Calculated properties

[DFT-HSE06] CaWO4 (calcium tungstate) in I41/amd, (100)-oriented surface, film thickness 11.0 Å: avg. NN distance r_NN = 1.863 Å, z_max − z_min of the slab's atomic positions = 9.999 Å, shortest nearest-neighbor distance = 1.743 Å